Calculated properties

With DFT-LDA, we obtain for Mg4SiGe (R-3m) an E_form of -0.24 eV/atom.
With mBEEF, we obtain for Ba3Sr2N2S2 (Cm) (remark: doubtful: it relaxed to a cell whose proportions differ from the given one's by over 8%) an E_form of -1.34 eV/atom.
With WC, we obtain for AlGaS3 (Cc) an E_form of -0.87 eV/atom.
Calculations on In5P3Sb2 (R3m) with revTPSS (remark: doubtful: it includes the strain energy of another functional's geometry) yield an E_form of -0.05 eV/atom.
Calculations on Al6P3As2Sb (P3m1) with DFT-LDA yield an E_form of -0.44 eV/atom.
Calculations on Be2Zn3S3Se2 (R3m) with GGA-PBEsol yield an E_form of -0.80 eV/atom.
Calculations on ZnIn2SSe3 (P1) with GGA-PBEsol yield an E_form of -0.58 eV/atom.
With HSE, we obtain for Al2S2Se (Cc) an E_form of -1.12 eV/atom.
With GGA-PBEsol, we obtain for Al4P3As (Amm2) an E_form of -0.54 eV/atom.
With PET-MAD-S 1.6 (machine-learned potential), we obtain for BaHgSe2 (Amm2) an E_form of -1.39 eV/atom.
With GGA-PBEsol, we obtain for MgScAlHfN4 (P2/m) an E_form of -1.52 eV/atom.
Calculations on Ga3P2As (P63mc) with HSE (remark: doubtful: it includes the strain energy of another functional's geometry) yield an E_form of -0.48 eV/atom.
With optB88-vdW, we obtain for HfPd2Cu (I4/mmm) an E_form of -0.64 eV/atom.
Calculations on CsZnSbBr4Cl2 (C2) with PET-OMat-S (machine-learned potential) yield an E_form of -1.21 eV/atom.
Calculations on Ir2CuZn3 (Cmmm) with optB86b-vdW (remark: doubtful: it includes the strain energy of another functional's geometry) yield an E_form of -0.16 eV/atom.
With rev-vdW-DF2, we obtain for Ti2WNbRu4 (P4/mmm) an E_form of -0.32 eV/atom.